1. neutral S atom interacting with a neutral Ba atom in vacuum, interaction energy as a fraction of the bare internuclear repulsion, lowest state identified: scalar-relativistic r2SCAN (remark: not checked against measurements) ratio of the interatomic potential to the unscreened nuclear Coulomb repulsion at 0.6 Å 0.0427, ratio of the interatomic potential to the unscreened nuclear Coulomb repulsion at 0.7 Å 0.0301, ratio of the interatomic potential to the unscreened nuclear Coulomb repulsion at 0.8 Å 0.0221, ratio of the interatomic potential to the unscreened nuclear Coulomb repulsion at 0.9 Å 0.0169, ratio of the interatomic potential to the unscreened nuclear Coulomb repulsion at 1 Å 0.0129, ratio of the interatomic potential to the unscreened nuclear Coulomb repulsion at 1.1 Å 0.00974
2. the gas-phase reaction CaMe2 → CaMe + Me: a collision-limit estimate on ωB97M-V//PBE0-D3(BJ) (remark: not checked against measurements) log10 of the upper-bound first-order rate constant (s⁻¹) in the high-pressure limit at 200 °C -8.1, log10 of the upper-bound first-order rate constant (s⁻¹) in the high-pressure limit at 300 °C -3.8, log10 of the upper-bound first-order rate constant (s⁻¹) in the high-pressure limit at 400 °C -0.8
3. bare Ir(111), F atom (bonded to C; one of 6 alike) of intact adsorbed hexafluoroacetylacetone (enol), coverage 0.98 per nm²: r2SCAN on r2SCAN+rVV10 geometries atoms-in-molecules (AIM) charge on F in the ground state -0.67 e, Bader charge of F with the core hole (hole charge included) 0.05 e, screening electrons gained by the adsorbate with the core hole (Bader count, which overstates charge transfer) 0.50, CLS_max − CLS_min for F 1s over like atoms (initial state) 0.63 eV
4. gaseous ZrCl2(OtBu), name: (tert-butoxo)dichlorozirconium: ωB97M-V//ωB97X-D3(BJ) Zr 4d weight in the hole orbital created by vertical ionization 68 %, Zr 5s weight in the hole orbital created by vertical ionization 26 %, fraction of the orbital vacated by vertical ionization not spanned by the occupied free-atom shells 4 %, √⟨r²⟩ of the orbital emptied upon vertical ionization 1.6 Å
5. the reaction TiBr4* → TiBr3* + Br* on Si-terminated C54-TiSi2(111) precovered with 8.8 Si per nm², 1.36 nm² cell: rev-vdW-DF2 (remark: this method missed its lab check on clean surfaces' barriers) intrinsic activation energy of the surface step, from the adsorbed reactant 0.30 eV, transition-state level on the energy profile, with the gas-phase reactant as zero -0.38 eV, ΔΔE_TS (covered − clean, each vs. gas phase) 0.40 eV
6. parallel-stacked bilayer WS2 in AbA AbA registry, under -4% biaxial strain, stacking listed bottom to top, anions in uppercase: LDA (remark: not checked against measurements) ΔE relative to AbA BcB stacking 53.61 meV per unit cell, vertical separation between the closest atomic planes of neighboring layers 3.680 Å
7. Cu native-oxide surrogate, Cu2O(100) with 5.6 bridging OH per square nanometer, reaction Hf(NMe2)4 → Hf(NMe2)3* + NMe2* (Hf(NMe2)4 = tetrakis(dimethylamido)hafnium) at a full inhibitor layer of bis(dimethylamino)dimethylsilane (bound by SiMe2(NMe2)2 + H* → SiC4H12N* + C2H7N; 1.4 per nm²), less one molecule per cell,, surface cell area 1.43 nm²: r2SCAN+rVV10 (remark: not checked against measurements; in the adsorbed product the ligand only bridges to the surface) reaction energy to the adsorbed products, relative to the separated reactants -1.51 eV
8. Hf(OiPr)4 adsorbed on bare TiN(100), coverage 0.56 per nm², intact: r2SCAN+rVV10 distortion energy of the surface on adsorption 0.84 eV, adsorbate distortion energy 3.47 eV, interaction term of the adsorption energy, with adsorbate and surface in their deformed geometries -8.38 eV, change in nonlocal dispersion energy on adsorption -1.53 eV